{"compound": "Cu2In2SeS3", "space_group": "C2", "method": "r2SCAN", "rms displacement at 298 K (Cu, a) [Å]": 0.127, "rms displacement at 298 K (Cu, b) [Å]": 0.134, "rms displacement at 298 K (Cu, c) [Å]": 0.132, "rms displacement at 298 K (In, a) [Å]": 0.104, "rms displacement at 298 K (In, b) [Å]": 0.105, "rms displacement at 298 K (In, c) [Å]": 0.106}
{"compound": "VZrO4F", "space_group": "No. 12", "method": "r2SCAN", "rms displacement at 298 K (O, a) [Å]": 0.102, "rms displacement at 298 K (O, b) [Å]": 0.112, "rms displacement at 298 K (O, c) [Å]": 0.099, "rms displacement at 298 K (F, a) [Å]": 0.089, "rms displacement at 298 K (F, b) [Å]": 0.164, "rms displacement at 298 K (F, c) [Å]": 0.091}